When the reaction Ti(N(CH3)2)3* → Ti(N(CH3)2)2* + N(CH3)2* on Si-terminated TiSi(210) (axes b < c < a) is calculated with rev-vdW-DF2 (remark: this method puts whole depositions too far uphill), the energy of reaction with all species adsorbed separately is 0.40 eV.
We ran r2SCAN on HSE06 geometries on the V_O-N_O associate in ferroelectric orthorhombic hafnium oxide (charge 0, spin 1/2, on the O site with 3 Hf at a mean 2.10 Å and the O site with 4 Hf at a mean 2.18 Å, about C1 symmetry, nucleus: O with 3 Hf at 2.04 to 2.13 Å, 3.23 Å from the atom with the most spin) (remark: the electron may be partly the host's own; in a test radical the isotropic part was over 25% off the all-electron value) and found that its a_iso(¹⁷O) is -16.4 MHz and its anisotropic part b of the ¹⁷O hyperfine interaction (A∥ = a_iso + 2b) is -4.25 MHz.